Calculated properties

GGA-PBEsol predicts that Al2NP (P3m1) (at 7.5 GPa) has a volume per atom of 14.1 Å^3/atom. MS1 gives GaAlP2 (Pmc21) a volume per atom of 20.6 Å^3/atom. GGA-PBEsol gives hexagonal Zn₄Pt₂InAl intermetallic (P-6m2, hexagonal) a volume per atom of 16.3 Å^3/atom. HSE gives monoclinic As₃Ga₂In₂Sb (C2, monoclinic) a volume per atom of 27.0 Å^3/atom.